the reaction Rh(Cp)* → Rh(cyclo[CCHCHCHCH])* + H* on Rh(111) was studied in harmonic transition-state theory on rev-vdW-DF2 (remark: this method missed its lab check on barriers), where its base-10 logarithm of the forward reaction rate constant in s⁻¹ at 200 °C equals 2.3, its base-10 logarithm of the forward reaction rate constant in s⁻¹ at 300 °C equals 4.1, its base-10 logarithm of the forward reaction rate constant in s⁻¹ at 400 °C equals 5.4 and its log10 of the reverse rate constant in s⁻¹ at 300 °C, per site at unit coverages equals 3.4.

Within harmonic transition-state theory on optB88-vdW//rev-vdW-DF2, the dissociation of Si(CH3)2(OC(CH3)(CHC(CH3)(O)))* into acac* and Si(CH3)2* on the Ni(111) surface (acac: acetylacetonate) (remark: the same calculation in rev-vdW-DF2 missed its lab check on barriers) is found to have a base-10 logarithm of the forward reaction rate constant in s⁻¹ at 200 °C of 6.9, a base-10 logarithm of the forward reaction rate constant in s⁻¹ at 300 °C of 8.0, a base-10 logarithm of the forward reaction rate constant in s⁻¹ at 400 °C of 8.8 and a log10 of the reverse rate constant in s⁻¹ at 300 °C, per site at unit coverages of 10.2.